Calculated properties

TcPt₃B(0001) surface (P3m1, No. 156) by r2SCAN -> surface energy 1.64 J/m²
B1 ScSe(100) surface by r²SCAN+rVV10 -> surface energy 0.61 J/m²
YZrSb(001) surface (I4/mmm, No. 139) by r²SCAN+rVV10 -> surface energy 1.05 J/m²
NiS₂(010) surface (Pnnm, No. 58) by r2SCAN -> surface energy 0.62 J/m²
CaIr₃B₂(10-11) surface (P6/mmm, No. 191) by r2SCAN -> surface energy 2.11 J/m²
Mg₃Au(20-23) surface (P6₃/mmc, No. 194) by r2SCAN -> surface energy 0.98 J/m²
CsBaAs (P4/nmm), (001) surface by r²SCAN+rVV10 -> surface energy 0.28 J/m²
δ-AuSn (P63/mmc), (10-11) surface by PBE -> surface energy 0.56 J/m²
MgBH(0001) surface (R-3m, No. 166) by r2SCAN -> surface energy 0.07 J/m²
LaIr(101) surface (P4/mmm, No. 123) by r²SCAN+rVV10 -> surface energy 1.13 J/m²
LiLa₂Rh₃(10-14) surface (R-3m, No. 166) by r2SCAN -> surface energy 1.10 J/m²
Ru₂TiSi(331) surface (Fm-3m, No. 225) by r²SCAN+rVV10 -> surface energy 3.35 J/m²
Re₂Al(001) surface (I4/mmm, No. 139) by PBE -> surface energy 2.73 J/m²
CsIr2B2 (I4/mmm), (001) surface by r2SCAN -> surface energy 0.30 J/m²
BaAl₂Si₂(103) surface (I4/mmm, No. 139) by r2SCAN -> surface energy 0.61 J/m²
PbO2 (P-3m1), (0001) surface by optB86b-vdW -> surface energy 0.19 J/m²
IrGa(201) surface (P2₁3, No. 198) by r2SCAN -> surface energy 1.91 J/m²
arsenopyrite-type FeSbS(100) surface, NSP calculation by r²SCAN+rVV10 -> surface energy 1.32 J/m²
KPtGe2As (I4mm), (001) surface, another cut by r²SCAN+rVV10 -> surface energy 0.76 J/m²
A15 Mo3Ge (Pm-3n), (221) surface by r2SCAN -> surface energy 2.77 J/m²
PdPt₄Si(105) surface (I4/mcm, No. 140) by r2SCAN -> surface energy 1.68 J/m²
BN(0001) surface (P-6m2, No. 187) by r²SCAN+D4 -> surface energy 0.17 J/m²
Ca₃Si₄(101) surface (Immm, No. 71) by r2SCAN -> surface energy 0.65 J/m²
HfAs₂(101) surface (Pnma, No. 62) by r2SCAN -> surface energy 1.12 J/m²